Computed values

When aqueous Si-N bond cleavage of SiF₂-NH in the SiF₂NH(SiH₂NH)₃ ring (silicon nitride cluster model) by HF with H₃O⁺ (associative route in 1 M pre-associated etchant with 3 extra explicit solvent waters, an alternative to the lowest-lying route located) is calculated with PBE0-D3(BJ)/SMD//B3LYP-D4 (remark: this method missed its lab check; ωB97M-V's Si-N barriers are far below those from measured etch rates), the Gibbs energy barrier at 25 °C (largest rise from the reactants or any minimum reached first) is 49.3 kJ/mol.
We ran PBE0-D3(BJ)/SMD//B3LYP-D4 on the aqueous cleavage of the Si-C bond of Si(OH)2-CH2 in the ring Si(OH)2CH2(SiH2CH2)2 (a cluster model of SiC or SiCO) by HF (extra explicit waters: 3, etchant: 1 M, mechanism: associative) (remark: this method missed its lab check; a lower path may exist) and found that its Gibbs energy barrier at 25 °C (largest rise from the reactants or any minimum reached first) is 166.4 kJ/mol and its log10 of the Eyring rate per bond in s⁻¹ (25 °C, 1 mol/L of etchant) is -16.4.
We ran ωB97M-V/SMD//B3LYP-D4 on the aqueous cleavage of the Si-H bond of SiH3-H by OH⁻ with N(CH3)4⁺ (3 further explicit waters, etchant at 1 mol/L, its parts already together, associative path) (remark: this method missed its lab check; rough, as its top isn't a saddle) and found that its Gibbs energy barrier at 25 °C (largest rise from the reactants or any minimum reached first) is 45.1 kJ/mol and its log10 of the Eyring rate per bond in s⁻¹ (25 °C, 1 mol/L of preassociated etchant) is 4.9.
When the reaction of F⁻ in water that breaks the Si-O bond of Si(CH₂CH₂CF₃)(CH₃)₂-OSiH₃ (cluster model of a silylated oxide or low-k film) (extra explicit waters: 3, etchant: 1 M, mechanism: associative) is calculated with LC-ωPBE-D3(BJ)/SMD//B3LYP-D4 (remark: this method missed its lab check), the Gibbs energy barrier at 25 °C (largest rise from the reactants or any minimum reached first) is 97.1 kJ/mol and the log10 of the Eyring rate per bond in s⁻¹ (25 °C, 1 mol/L of etchant) is -4.2.